Calculated properties

r2SCAN+rVV10 run on Ta2WS6 (C2/m, monoclinic) finished: Bader partial charge averaged over Ta sites = 2.02 e, Bader partial charge averaged over W sites = 1.30 e, Bader partial charge averaged over S sites = -0.89 e
r²SCAN run on Ti3Se3S (P63/m, hexagonal) finished: Bader partial charge averaged over Ti sites = 1.53 e, Bader partial charge averaged over Se sites = -1.06 e, Bader partial charge averaged over S sites = -1.41 e
r²SCAN run on ZrTa6C3S6 (C2/m) finished: Bader partial charge averaged over Zr sites = 2.04 e, Bader partial charge averaged over Ta sites = 1.81 e, Bader partial charge averaged over C sites = -2.04 e, Bader partial charge averaged over S sites = -1.13 e
r²SCAN run on SrPtSn2 (P21/m, monoclinic) finished: Bader partial charge averaged over Sr sites = 1.42 e, Bader partial charge averaged over Pt sites = -1.45 e, Bader partial charge averaged over Sn sites = 0.01 e
r2SCAN+rVV10 run on HgSe (P63/m) finished: Bader partial charge averaged over Hg sites = 0.41 e, Bader partial charge averaged over Se sites = -0.41 e
r²SCAN run on AcHgH2F8 (P-1, triclinic) finished: Bader partial charge averaged over Hg sites = 1.64 e, Bader partial charge averaged over Ac sites = 2.53 e, Bader partial charge averaged over H sites = 0.76 e, Bader partial charge averaged over F sites = -0.71 e
r²SCAN run on LaCuP2 (P4/nmm, tetragonal) finished: Bader partial charge averaged over La sites = 1.62 e, Bader partial charge averaged over Cu sites = 0.21 e, Bader partial charge averaged over P sites = -0.91 e
r²SCAN run on NbCrMnGa (F-43m, cubic) finished: Bader partial charge averaged over Nb sites = 0.51 e, Bader partial charge averaged over Cr sites = 0.22 e, Bader partial charge averaged over Mn sites = -0.30 e, Bader partial charge averaged over Ga sites = -0.43 e